Simulation summary

subsurface interstitial P under the TiN(100) surface, 1.4 P atoms/nm², most stable site 2.15 to 4.3 Å deep; rev-vdW-DF2 (remark: metastable, as a structure with a displaced host atom lies over 1 eV lower); vertical position of P above the clean surface's outermost atoms: -3.13 angstrom; nearest P–N separation: 1.66 angstrom; nearest P–Ti separation: 2.12 angstrom; AIM atomic charge q_P: 0.28 e
substitutional P impurity at a lattice site 0.3 Å beneath the (101̄1) surface of Ru; rev-vdW-DF2; vertical position of P above the clean surface's outermost atoms: -0.41 angstrom; off-site relaxation distance of phosphorus: 0.14 angstrom; nearest P–Ru separation: 2.55 angstrom; AIM atomic charge q_P: -0.31 e; maximum displacement of the host atoms: 0.05 angstrom